Compound & System & Method & Remark & Free-surface segregation energy from a substitutional site in bulk Ru (negative if bound) (solute at its most stable site on either fracture surface) [eV] \\
\hline
Mo at the (20-21)[1-210] symmetric tilt grain boundary in hcp Ru & one solute atom per 0.72 nm² & r2SCAN meta-GGA & not checked against measurements; the host has moments that may be an artifact & -0.39 \\